Computed values

At the r2SCAN+rVV10 on r2SCAN geometries level, the recoil ejection of SiCl from the surface of Si(111) with one chemisorbed chlorine atom on every atop site (kick 50° from the outward normal at a random open azimuth to the group SiCl as a whole, which has 3 Si-Si bonds to the surface and whose Si lies 2.06 Å below the highest atom, 1.15 nm² cell at 0 K) (remark: the same calculation in r2SCAN missed its lab check on differences between elements' cohesive energies) shows an energy required to fully detach neutral SiCl without re-optimisation of either fragment of 6.44 eV.